Computed values

An oxygen substitutional on nitrogen in Ba8AuN2 (P-1) (site fraction 1/6) was studied in PBEsol, where its unit cell dimension a equals 7.300 Å, its unit cell dimension b equals 9.247 Å, its unit-cell parameter c equals 9.254 Å, its average bond length at the dopant site (4 nearest neighbors) equals 2.483 Å and its relative variation of the volume per atom equals -0.503 %.

hexagonal NbB<sub>2</sub> was studied in r²SCAN, where its unit cell dimension a equals 3.101 Å, its unit-cell parameter c equals 3.323 Å, its density ρ equals 6.871 g/cc, its average nearest-neighbour interatomic distance equals 2.008 Å and its mean interatomic distance between niobium and its 12 nearest neighbouring atoms equals 2.443 Å. Experiment gives NbB2 (P6/mmm) a = 3.089, c = 3.3 Å (ε, AlB2 type) and a density of 7000 kg/m³ (hexagonal).

Within r²SCAN, an arsenic-on-tellurium substitution (As<sub>Te</sub>) (site 2 of 4) in Ge<sub>7</sub>SSe<sub>2</sub>Te<sub>4</sub> (Cm) (substituted fraction x = 1/12) is found to have a unit cell dimension a of 7.849 Å, a unit cell dimension b of 4.001 Å, a unit-cell parameter c of 23.24 Å, an average bond length at the dopant site (6 nearest neighbors) of 2.861 Å and a relative variation of the volume per atom of -0.404 %.

Within r²SCAN, a zirconium-on-hafnium substitution (Zr<sub>Hf</sub>) in LaScHfPt<sub>2</sub> (I-4m2) (x_Zr = 11.1%) is found to have a unit cell dimension a of 4.572 Å, a unit-cell parameter c of 10.97 Å, an average bond length at the dopant site (4 nearest neighbors) of 2.704 Å and a relative variation of the volume per atom of 0.131 %.

Within r²SCAN, a silver-on-nickel substitution (Ag<sub>Ni</sub>) in Pd<sub>4</sub>NiCuSn<sub>2</sub> (Pmmm) (substituted fraction x = 1/4) is found to have a unit cell dimension a of 3.933 Å, a unit cell dimension b of 4.022 Å, a unit-cell parameter c of 7.774 Å, an average bond length at the dopant site (12 nearest neighbors) of 2.807 Å and a relative variation of the volume per atom of 1.730 %.

A cadmium-on-aluminum substitution (Cd<sub>Al</sub>) in ordered Ga<sub>0.8</sub>Al<sub>0.2</sub>As<sub>0.2</sub>Sb<sub>0.8</sub> (R3m) (substituted fraction x = 1/4) was studied in r²SCAN, where its unit cell dimension a equals 4.280 Å, its unit-cell parameter c equals 52.83 Å, its average bond length at the dopant site (4 nearest neighbors) equals 2.743 Å and its relative variation of the volume per atom equals 0.616 %.

Within r²SCAN, Ni substituting for Pd (site 2 of 3) in Ba2Pd4SnSb3 (C222) (1 in 12) is found to have a unit cell dimension a of 6.673 Å, a unit cell dimension b of 6.688 Å, a unit-cell parameter c of 10.87 Å, an average bond length at the dopant site (4 nearest neighbors) of 2.590 Å and a relative variation of the volume per atom of -0.763 %.

Within r²SCAN, TiSnS3Se (Imm2) is found to have a unit cell dimension a of 7.039 Å, a unit cell dimension b of 7.521 Å, a unit-cell parameter c of 10.41 Å, a density ρ of 4.119 g/cc, an average nearest-neighbour interatomic distance of 2.496 Å and a shortest interatomic distance of 2.428 Å.